compound, space group, theory, result
Mg4Al, Immm, DFT-PBEsol, ΔE_f 0.02 eV atom⁻¹
Hf₂In₂N, R3̄m, DFT-PBEsol, DOS within ~0.2 eV of E_F 0.381 states/eV per atom; modulus of rigidity (Hill average) 63.62 GPa; Young's modulus E in the Hill approximation 162.2 GPa; C11 223.3 GPa; C12 53.14 GPa; C13 75.35 GPa
YRu2Sb2, I4/mmm, DFT-PBEsol, lowest ω_opt(Γ) (< 0 if imaginary) 80.77 cm⁻¹
Cs2Se, Fm-3m, DFT (r2SCAN), atomic volume 50.3 Å³ per atom